We ran DD-r2SCAN on a Mn-for-Zr substitution in baddeleyite (ZrO2) (total magnetization (μB): 3 for q = 0, 4 for q = -1) and found that its transition level ε(0/-1) measured from the VBM is 2.17 eV and its transition level ε(0/-1) measured down from the CBM is 3.84 eV.
When a Cr-for-Si substitution in Si2CN4 (space group Aea2, #41) is calculated with r2SCAN with HSE06 band edges (remark: less sure for a partly filled d or f shell; a charge may not be stable; the carriers may be the host's own; the host's gap may be too narrow; this method missed its lab check), the transition level ε(+2/+1) measured from the VBM is 0.14 eV and the transition level ε(+2/+1) measured down from the CBM is 5.63 eV.
When Sr on Al's site in YAl3N4 (space group Cm) (an ordered alloy, on the 2a site with 4 N neighbours at a mean 1.96 Å) is calculated with HSE (remark: a lower state may be missing; the host's gap may be too narrow; not checked against measurements), the transition level ε(0/-1) measured from the VBM is 0.48 eV and the transition level ε(0/-1) measured down from the CBM is 3.25 eV.
We ran r2SCAN with HSE06 band edges on a C-for-O substitution in ordered Mg0.5Zn0.5O (space group Pmc21, #26) (ordered alloy, 2a site coordinated by 2 Mg and 2 Zn at an average distance of 1.98 Å) (remark: an unsure finite-size correction; a charge may not be stable; the host's gap may be too narrow; the carriers probably lie mostly on the host's atoms) and found that its transition level ε(+4/+3) measured from the VBM is 1.57 eV, its transition level ε(+4/+3) measured down from the CBM is 2.30 eV, its transition level ε(+3/+2) measured from the VBM is 1.68 eV and its transition level ε(+3/+2) measured down from the CBM is 2.18 eV.
When an Au-for-Nb substitution in ζ-Nb2O5 is calculated with DD-RSH-CAM (remark: spin-orbit coupling matters here, and is left out; less sure for a partly filled d or f shell; a charge may not be stable), the transition level ε(+4/+3) measured from the VBM is 1.43 eV, the transition level ε(+4/+3) measured down from the CBM is 3.39 eV, the transition level ε(+3/+2) measured from the VBM is 1.52 eV and the transition level ε(+3/+2) measured down from the CBM is 3.30 eV.
When Bi on Se's site in MgZnSe2 (space group P-4m2) (an ordered alloy) is calculated with G0W0 from r2SCAN + r2SCAN+rVV10 relaxation energies (remark: spin-orbit coupling matters here, and is left out; the host's gap may be too narrow; not converged with the cell's size; not checked against measurements), the transition level ε(0/-1) measured from the VBM is 2.15 eV.
When H at an interstitial site complexed with a Ta-for-Hf substitution in ordered Hf0.5Zr0.5O2 (space group Pc, #7) (total magnetization (μB): 0 for q = -2, 1 for q = -3) is calculated with r²SCAN (remark: this method missed its lab check), the transition level ε(-2/-3) measured from the VBM is 4.35 eV and the transition level ε(-2/-3) measured down from the CBM is 0.11 eV.
We ran DD-r2SCAN on a Hf-for-Y substitution complexed with a Ca-for-Y substitution in cubic Y2O3 (space group Ia-3, #206) (energetically preferred configuration in each charge state) (remark: not checked against measurements) and found that its transition level ε(0/-1) measured from the VBM is 6.17 eV, its shift per unit pressure of the (0/-1) defect level measured from the valence band edge, ET − EV is 20 meV/GPa and its shift per unit pressure of the (0/-1) trap depth measured from the conduction band edge, EC − ET is 9 meV/GPa.
We ran r²SCAN on a Ni-for-Ga substitution in ZB GaAs (energetically preferred configuration in each charge state) (remark: one charge would lose its carrier to a band) and found that its transition level ε(-1/-2) measured from the VBM is 1.06 eV, its shift per unit pressure of the (-1/-2) defect level measured from the valence band edge, ET − EV is 4 meV/GPa and its shift per unit pressure of the (-1/-2) trap depth measured from the conduction band edge, EC − ET is 107 meV/GPa. In the lab, GaAs (F-43m) shows a defect level above the valence band of 0.2 eV (for Ni, acceptor, Ni2+/Ni3+ level, Ga site, Hall effect and photoionization).
We ran HSE on a Si monovacancy complexed with antisite C on the Si sublattice in 4H-SiC (on a hexagonal Si lattice site and a quasi-cubic Si lattice site, respectively, total spin moment 2 μB in the -2 charge state and 1 μB in the -3 charge state) (remark: the spin is unsure) and found that its transition level ε(-2/-3) measured from the VBM is 2.76 eV and its transition level ε(-2/-3) measured down from the CBM is 0.38 eV.
We ran DD-PBE0 on r2SCAN geometries on an Sn atom inserted into amorphous Ta2O5 (average of the lowest-energy sites of the cells) (remark: not checked against measurements; a learned potential made the glass) and found that its transition level ε(+4/+2) measured from the VBM is 2.55 eV.
We ran DD-r2SCAN on an In-for-Hf substitution complexed with a F-for-O substitution in monoclinic HfO2 (space group P21/c, #14) (energetically preferred configuration in each charge state) (remark: not checked against measurements) and found that its transition level ε(+1/0) measured from the VBM is 0.83 eV, its shift per unit pressure of the (+1/0) defect level measured from the valence band edge, ET − EV is -1 meV/GPa and its shift per unit pressure of the (+1/0) trap depth measured from the conduction band edge, EC − ET is 9 meV/GPa.